According to r2SCAN, LiAu₇Al₂ (316) (space group I4/mmm) has a work function Φ of 4.58 eV.
At the r2SCAN level, Mn₂Fe₇ (0001) (space group P-3m1) shows a work function Φ of 3.80 eV.
At the r2SCAN level, D023 MnPd₃ (116) (space group I4/mmm) shows a work function Φ of 4.65 eV.
According to r2SCAN, Cu3Au-type TaIr₃ (221) has a work function Φ of 4.76 eV.